Within r²SCAN, the (001) surface of Nb6Mo5Ru (Immm) (20.3 Å film) is found to have a work function φ of 4.5 eV.
Within vdW-DF-cx, Sb$_{\mathrm{Ti}}$ in orthorhombic CaO$_{4}$Ti$_{2}$ (Cmcm) (1 of 12 replaced) (remark: doubtful: it includes the strain energy of another functional's geometry) is found to have an energy of substitution of 6.7 eV.
orthorhombic BaPtZn$_{4}$ (Pmma) was studied in HSE, where its D(E) averaged from about 0.4 eV below to about 0.4 eV above E$_{F}$ equals 0.405 states/eV per atom.
Within r²SCAN, neutral V$_{\mathrm{Ta}}$ (next to 4 Rh and 4 Ta) in orthorhombic RhTa$_{5}$ (Cmmm) (36-atom supercell) is found to have a D(E) averaged from about 0.4 eV below to about 0.4 eV above E$_{F}$ of 0.829 states/eV per atom.
trigonal Ba$_{3}$CoCu$_{2}$La$_{6}$ (P$\bar{3}$1m) was studied in PET-OMat-S (machine-learned potential) (remark: doubtful: the cell and its end members may not have kept one structure), where its mixing energy relative to BaLa$_{2}$Co and BaLa$_{2}$Cu in the P$\bar{3}$m1 structure equals -15.58 meV per atom.
Within r²SCAN, tetragonal RuV$_{8}$ (I4/mmm) is found to have a V/N of 13 A^3/atom.
W substituting for Si (site 2 of 2) in SiSe2 (P21/c) (1 in 8) was studied in MACE-MPA-0+D3(BJ) (machine-learned potential), where its energy of substitution equals 1.4 eV.
Within r²SCAN, Mo$_{\mathrm{Ir}}$ in Cu3Au-type Ir$_{3}$Nb (1 of 24 replaced) is found to have a D(E) averaged from about 0.4 eV below to about 0.4 eV above E$_{F}$ of 0.439 states/eV per atom.
Within r²SCAN, neutral V$_{\mathrm{Ba}}$ in tetragonal Ag$_{3}$Ba$_{2}$GaIn$_{4}$ (P$\bar{4}$m2) (30-atom supercell) is found to have an average outward displacement of the defect's nearest neighbors of -0.040 Å and a max. displacement of host atoms of 0.434 Å.
Within optB88-vdW, CaRhGa3 (I4mm) is found to have a D(E) averaged from about 0.2 eV below to about 0.2 eV above E$_{F}$ of 0.509 states/eV per atom.
Within r²SCAN+rVV10, a sheet of Bi$_{5}$SbSe$_{3}$Te$_{6}$ (remark: doubtful) is found to have an E$_{vac}$ − E$_{CBM}$ of 4.7 eV.
Neutral V$_{\mathrm{Ba}}$ (site 1 of 4) in triclinic Ba$_{8}$Pt$_{4}$Sr (P$\bar{1}$) (26-atom supercell) was studied in HSE, where its D(E) averaged from about 0.4 eV below to about 0.4 eV above E$_{F}$ equals 0.598 states/eV per atom.
Within HSE03, hexagonal Ge$_{2}$IrMg$_{4}$Pd (P$\bar{6}$m2) is found to have a D(E) averaged from about 0.4 eV below to about 0.4 eV above E$_{F}$ of 0.160 states/eV per atom, a Hill shear modulus of 58.42 GPa, a Young's modulus (Voigt–Reuss–Hill average) of 145.9 GPa, a C$_{11}$ of 214.4 GPa, a C$_{12}$ of 107.3 GPa and a C$_{13}$ of 30.38 GPa.
A sheet of monoclinic HfSSe (C2/m) (3 monolayers) was studied in r²SCAN, where its effective mass of electrons equals 0.38 m0.
As measured, MnN (θ, tetragonally distorted rocksalt, I4/mmm) has an ordered moment of 3.3 μB (for Mn, 298 K, neutron powder diffraction). rock-salt MnN (Fm-3m) was studied in GGA-PBEsol (remark: not the ground state), where its D(E) averaged from about 0.4 eV below to about 0.4 eV above E$_{F}$ equals 0.620 states/eV per atom, its spin polarization near E$_{F}$ equals -21.55 % and its maximum site-projected spin moment equals 2.409 μB.
Within GGA-PBEsol, cubic FeGeMn$_{2}$ (F$\bar{4}$3m) (remark: doubtful) is found to have an E$_{f}$ of -0.2 eV/atom.
Within BLYP, a (100) film of Ca$_{4}$GeS$_{5}$ (~9 Å thick, indexed on the ordered crystal's axes, outermost Ca replaced by Pb) is found to have a calculated direct gap E$_{g}$,dir of 1.691 eV.
Within PBEsol+D3(BJ), Al8PAs5Sb2 (Pm) is found to have a calculated widest gap in the density of states around E$_{F}$ of 0.785 eV and a calculated HOMO-LUMO gap of 0.785 eV.
Neutral Pt$_{\mathrm{Ag}}$ (site 3 of 7) in monoclinic Ag$_{7}$Pt$_{5}$ (Pm) (36-atom supercell) was studied in r²SCAN, where its average outward displacement of the defect's nearest neighbors equals -0.012 Å and its max. displacement of host atoms equals 0.036 Å.
Within GGA-PBEsol, neutral V$_{\mathrm{H}}$ in trigonal H$_{6}$K$_{2}$Si (54-atom supercell) (remark: doubtful: the moment doesn't fit the electron count, so bands are partly filled on this k-mesh) is found to have a net spin magnetic moment per cell of 0.889 μB and a maximum site-projected spin moment of 0.041 μB.
Within GGA-PBEsol, P$_{\mathrm{As}}$ (next to 2 Si) in monoclinic As$_{4}$Ba$_{3}$Si$_{2}$ (C2/c) (1 of 16 replaced) is found to have an energy of substitution of -0.1 eV.
Within HSE, Pb substituting for Cu in T′-La2CuO4 (I4/mmm) (1 in 5) is found to have an energy of substitution of -0.1 eV.
Within r²SCAN+D3(BJ), monoclinic AsP$_{7}$Te$_{6}$ (Pm) is found to have a D(E) averaged from about 0.4 eV below to about 0.4 eV above E$_{F}$ of 0.222 states/eV per atom.
Within GGA-PBEsol, a neutral Ge vacancy (site 3 of 4) in Sn3Ge4Si5 (Cm) (24-atom cell, from the pure elements) is found to have a formation energy E$_{f}$ of 1.5 eV.